Simulation summary

A C–vacancy defect pair ($\mathrm{C_{N}}$–$\mathrm{V_{B}}$) in c-boron nitride was studied in r²SCAN (remark: C_N–v_B can rearrange into a lower defect), where its binding energy E$_{b}$ for $\mathrm{C_{N}}^{0}$ + $\mathrm{V_{B}}^{0}$ → ($\mathrm{C_{N}}$-$\mathrm{V_{B}}$)$^{0}$ (energy released on pairing) equals 1.90 eV, its binding energy E$_{b}$ for $\mathrm{C_{N}}^{-}$ + $\mathrm{V_{B}}^{0}$ → ($\mathrm{C_{N}}$-$\mathrm{V_{B}}$)$^{-}$ (energy released on pairing) equals 0.99 eV and its binding energy E$_{b}$ for $\mathrm{C_{N}}^{-}$ + $\mathrm{V_{B}}^{-}$ → ($\mathrm{C_{N}}$-$\mathrm{V_{B}}$)$^{2-}$ (energy released on pairing) equals 0.45 eV.